Simulation summary

otherwise clean (110)-oriented GaAs surface, reaction CH3* + H* → CH4(g) (recombinative desorption) at two bonded surface atoms (In-CH3 and As-H), 1.35 nm² surface cell | r2SCAN+rVV10 | ΔE_ZPE of activation: -0.08 eV | difference in zero-point energy between the separated products and the reactant state (products minus reactant): 0.04 eV
Sr-alloyed rock-salt CaO containing 4 Sr in place of Ca per 16 formula units, one quasi-random cell, stress-free, space group Fmm2, pseudocubic axes a ≤ b ≤ c, single domain at 0 K and fixed strain | DFT (LDA) (remark: not checked against measurements) | c-axis large-signal dielectric constant κ for a ±1 MV/cm field swing: 17.8 | induced polarization along c at 1 MV/cm: 1.49 μC cm⁻² | c-axis energy storage density (ESD) at 1 MV/cm: 0.74 J/cm³
amorphous indium gallium zinc oxide with an atomic ratio of In:Ga:Zn = 3:1:1, Zn atom (bonded to 4 O at 1.88 to 2.02 Å), undefected host, quenched structure no. 6 | DFT-r2SCAN (remark: such values missed their lab check; a learned potential made the glass) | electric quadrupole interaction constant C_Q(⁶⁷Zn): 22.7 MHz | EFG asymmetry parameter η: 0.50
AbA CaC AbA BcB CaC AbA-stacked 6-layer WS2, stacking written from the bottom layer up, anion sites capitalized | rev-vdW-DF2 (remark: not checked against measurements) | mean on-site electrostatic potential of layer 2 with respect to that of layer 1 (layers labeled from the bottom): 68.4 mV | mean on-site electrostatic potential of layer 3 with respect to that of layer 2 (layers labeled from the bottom): -60.6 mV | mean on-site electrostatic potential of layer 4 with respect to that of layer 3 (layers labeled from the bottom): -61.1 mV | mean on-site electrostatic potential of layer 5 with respect to that of layer 4 (layers labeled from the bottom): -61.2 mV | mean on-site electrostatic potential of layer 6 with respect to that of layer 5 (layers labeled from the bottom): -68.8 mV
gaseous BH2Et, name: ethylborane | binary-encounter-Bethe (BEB) theory on G0W0 levels//ωB97X-D3(BJ) (remark: not checked against measurements) | total ionization cross section at an incident electron energy of 100 eV: 8.48 Å² | total ionization cross section at an incident electron energy of 200 eV: 6.59 Å² | total ionization cross section at an incident electron energy of 500 eV: 3.80 Å² | total ionization cross section at an incident electron energy of 1000 eV: 2.29 Å²
zinc-blende CdTe (space group F-43m), In on Cd's site next to a vacancy of Te, charge -1 | DFT-r2SCAN (remark: the vacancy's electrons may be shared out unevenly) | avg. Bader charge (2 Cd sites, 2.8 Å from defect center): 0.37 e | Bader atomic charge at a single Te site (distance to defect centre: 3.7 Å): -0.63 e | Bader atomic charge at a single Cd site (distance to defect centre: 3.7 Å): 0.57 e | avg. Bader charge (2 Te sites, 3.8 Å from defect center): -0.63 e | avg. Bader charge (2 Te sites, 4.4 Å from defect center): -0.61 e | avg. Bader charge (2 Te sites, 4.8 Å from defect center): -0.61 e
NbC (space group #225), one N atom captured by the C monovacancy, N neighboring 6 Nb, incl. C vacancy formation, μ_N from NH3 with H2 as product, μ_C from pure C | r2SCAN+rVV10 on rescaled r2SCAN geometries (remark: not checked against measurements; the defect's cell may have distorted, which slightly raises its energy) | dissolution energy neglecting zero-point vibrations: -0.13 eV | dissolution energy with r2SCAN zero-point correction: -0.58 eV
amorphous ZrO2/amorphous SiO2 heterostructure, O atom (bonded to 1 Si at 1.61 Å and 1 Zr at 1.94 Å with an angle of 136°; 2.8 Å from the defect's centre; 0.4 Å into the amorphous SiO2 from the interface) at an O vacancy (charge 0; 0.3 Å into the amorphous ZrO2 from the interface) in a stack | PBEsol ΔSCF on HSE06 geometries (remark: atoms' shifts narrowly missed their lab check; one small model of the interface; includes this model's interface dipole) | O 1s core-level shift with respect to the mean binding energy in the interior of a-ZrO2 without the defect: 0.15 eV | initial-state component of the O 1s binding-energy shift, referenced to the average peak position inside the pristine a-ZrO2: -0.56 eV | screening contribution to the O 1s binding-energy shift with respect to the average inside the a-ZrO2 without the defect: 0.71 eV
HI on EtCp-precovered Ru(0001) (1.9 EtCp/nm²), surface cell area 1.59 nm² | rev-vdW-DF2 (remark: this method missed its lab check on clean surfaces) | E_ads (negative if bound): -0.69 eV
SiH3CH3* → SiH2CH3* + H* on NiSi2(111), Si-terminated, 1.7 PF3 nm⁻² precoverage, surface cell area 1.15 nm² | rev-vdW-DF2 (remark: this method missed its lab check on clean surfaces' barriers; an adsorbed state may be short-lived) | reverse barrier height, E_b,rev, from products at infinite separation on the surface: 1.62 eV
SiH3CH3* → CH3* + SiH3* on silicon-terminated C54-TiSi2(111) with 8.8 preadsorbed Si atoms/nm², surface cell area 1.36 nm² | RPBE//rev-vdW-DF2 (remark: it binds differently on the clean surface) | transition-state energy relative to that on the clean surface, both referenced to the gas phase: 0.95 eV
substitutional N on an O site near the amorphous Al2O3/amorphous InGaZnO4 interface, at a depth of 2.6 Å in amorphous Al2O3 from interface 2, 2-fold coordinated by Al | DFT-r2SCAN (remark: one site in one model; shallow levels aren't counted; a charge that is stable in HSE06 wasn't tried in r2SCAN; its depth differs with its charge) | stable defect charge at E_F − E_V = 0, with E_V that of a-InGaZnO4: 2 e | q at E_F = E_CBM of amorphous InGaZnO4: 0.00 e
SiO2/4H-SiC(1-100), O atom (bonded to 1 C at 1.56 Å and 2 Si at 1.71 to 1.76 Å; 1.8 Å from the defect's centre; 0.8 Å into the amorphous SiO2 from the interface) at a Si dangling bond (backed by three C) (charge +1; 0.6 Å into the 4H-SiC from the interface) in a stack | HSE06 ΔSCF (remark: atoms' shifts narrowly missed their lab check; one small model of the interface) | O 1s CLS vs. the same atom with the defect absent: 2.50 eV
rock-salt TaC (space group Fm-3m), In on Ta's site next to a vacancy of Ta, in the lowest form on its migration path | RPBE (remark: a rival form or path lies close; not checked against measurements) | relaxation volume: 1.9 Å^3
rutile TiO2 (space group #136), Rh_Ti, net spin moment: 1 μB for charge 0, 0 μB for charge -1 | DFT-HSE06 (remark: depends on the cell's size) | trap level E_t − E_v (0/-): 1.21 eV | trap depth E_c − E_t (0/-): 2.21 eV
SiH(GeH3)(OH)-H + CH3CO3H reaction in water (Si-H bond oxidation, SiGe cluster model), stepwise oxidation mechanism, 3 additional explicit waters, etchant concentration 1 mol/L | ωB97M-V/C-PCM//B3LYP-D4 (remark: this method missed its lab check) | ΔG of the reactant complex vs. separated reactants (25 °C): 24.8 kJ mol⁻¹ | ΔG of the first intermediate (adduct) vs. separated reactants at 25 °C: 78.1 kJ mol⁻¹ | G(INT2, adduct) − G(separated reactants) at 25 °C: 33.8 kJ mol⁻¹ | Gibbs energy of the third transition state relative to the separated reactants (H-O forms, Si-H breaks, O-O breaks and 3 H transfers, 25 °C): 108.9 kJ/mol | Gibbs free energy change from the separated reactants to the product complex at 25 °C: -420.9 kJ mol⁻¹
RuSi (space group #221), I_i, kick-out configuration with I on the Si site, in equilibrium with 1 bar I2, provided no compound precipitates | r2SCAN+rVV10 on rescaled r2SCAN geometries (remark: not checked against measurements; the small cell strains the interstitial, raising its energy) | log10 of the iodine solubility (atoms per host atom) at 100 °C: -171.6 | log10 of the iodine solubility (atoms per host atom) at 400 °C: -96.9 | log10 of the iodine solubility (atoms per host atom) at 800 °C: -62.2
MoP (space group #187), self-supporting film (orientation (0001), thickness 3.02 nm), 19 atomic layers, Mo-terminated on both sides, ordered F adlayer of 5.5 atoms/nm² on the top surface, T = 300 K, transport along [11-20] | RPBE on rescaled r2SCAN geometries (remark: not checked against measurements) | ballistic conductance per unit width: 21.4 G₀/nm | ballistic Landauer conductance per cross-sectional area G/A: 0.546 ×10¹⁵ S/m² | ballistic conductance per unit area normalised by its bulk value: 0.903 | electrical conductivity normalized to the bulk value for the same constant relaxation time: 0.574 | fraction of the adsorbate-free film's ballistic conductance along the same lattice direction: 0.918
H/Ge(001)-(2×1), H-covered everywhere but the reaction site, reaction GeH3SiH3(g) → GeH2SiH3* + H* (dissociative adsorption) at the two atoms of one dimer (bare Ge and bare Ge), 2.56 nm² surface cell | RPBE//r2SCAN+rVV10 (remark: not checked against measurements) | pre-reaction adsorption energy, negative when bound: 0.24 eV | overall reaction energy, from the separated reactants to the product: -0.98 eV
layered perovskite Sr4Ti3O10 (Ruddlesden-Popper) with 1 K in place of Sr and 1 Ta in place of Ti for every 2 formula units, lowest-energy arrangement found, stress-free, space group C2, axes of the ideal Ruddlesden-Popper cell with a ≤ b, single domain at 0 K, clamped strain | r2SCAN+rVV10 with PBEsol's Born charges and ε∞ (remark: this method missed its lab check) | average static permittivity ⟨ε_s⟩: 76.0 | static dielectric tensor component ε_aa: 102 | ε_b(0): 103 | ε_c(0): 23.1
α-Al2O3 (space group R-3c), F on O's site next to Zn on Al's site, charge -1, spin 1/2, about C1 symmetry, nucleus: Zn with 3 O at 1.93 to 2.24 Å and 1 F at 2.06 Å, part of the defect and with the most spin | DD-PBE0 on HSE06 geometries (remark: this charge is never the stable one) | eQV_zz/h (⁶⁷Zn): 19.6 MHz | Voronoi spin population of the atom: 0.227 electrons
Ti atom inserted into amorphous HfAl2O5, charge 0 e, most stable site in each amorphous cell, cell-averaged | DFT-r2SCAN (remark: a learned potential made the glass; an electronic state is unsure) | Bader partial charge of titanium: 1.42 e | N↑ − N↓: 1 μ_B
gaseous Se(NHMe)(NEtMe), name: (ethylmethylamido)(methylamido)selenium | PBE0-D3(BJ)//ωB97X-D3(BJ) (remark: not checked against measurements) | vertical ionization potential: 7.97 eV
the aqueous equilibrium [Fe(C2H5O7P2)(H2O)4]⁻ ⇌ [Fe(C2H4O7P2)(H2O)4]²⁻ + H⁺, ligand, in any protonation state: 1-hydroxyethane-1,1-diphosphonate | r2SCAN-D4/SMD//B3LYP-D4 with 12 explicit outer waters (remark: the same calculation in ωB97M-V/SMD missed its lab check; the method's mean absolute error on like measurements is 2.6 log units) | acidity constant pK_a at 25 °C: 4.3